formula	space group	case	theory	least vertical distance from the electrons' band to the next, near its edge, in HSE06 [eV]
thallium barium niobium oxide (TlBa2NbO6)	#225	carriers: electrons	a calculation of masses (PBEsol's bands fitted to HSE06's, without spin-orbit coupling)	1.29